DFT results

Zn3As2 [Cmmm] by r²SCAN -> total magnetic moment per atom 0.00 μB/atom
CuHgAlTe3 [P2221] by HSE06 -> total magnetic moment per atom 0.00 μB/atom
PtHf11S24 [P-31m] by HSE06+D3 -> total magnetic moment per atom 0.00 μB/atom
ZnSi2Te [R3m] by r²SCAN+rVV10 -> total magnetic moment per atom 0.00 μB/atom
Ga4Al4P6S3 [Cmc21] by r²SCANh -> total magnetic moment per atom 0.00 μB/atom
LuTh2H6 [I4/mmm] by r²SCAN -> total magnetic moment per atom 0.00 μB/atom
La8Ge10Si8O13 [P-3m1] by r²SCAN -> total magnetic moment per atom 0.00 μB/atom
MgAl2GeO6 [R3] by r²SCAN+U -> total magnetic moment per atom 0.00 μB/atom